crystal; case; method; remark; result
a free-standing (001) film of 6 cation layers cut from monoclinic (P21/c) Hf0.5Zr0.5O2; Hf and Zr in alternate planes, 2×1 cell, bare, doped with 1 Be for Hf and 1 O vacancy per 53 Å² cell, dopants in the outermost cation layer at the face with the lower vacuum level before doping; one-shot HSE06 on r²SCAN+rVV10 orbitals and geometries; not checked against measurements; solution energy (taking up wurtzite BeO and giving off monoclinic HfO2) 0.567 eV per Be
freestanding ZrO2 membrane with (001) faces and 6 cation layers, derived from the polar oIII polymorph (Pca2_1); polar axis c, 1×2 cell, with 2 × (OH⁻ added on the positive face and H⁺ added on the negative face), doped with 1 Be for Zr and 1 O vacancy per 53 Å² cell, dopants in the outermost cation layer at the polarization's positive face; LDA on r²SCAN+rVV10 geometries; "not checked against measurements; includes a lasting rearrangement of the host"; solution energy (taking up wurtzite BeO and giving off monoclinic ZrO2) 0.994 eV per Be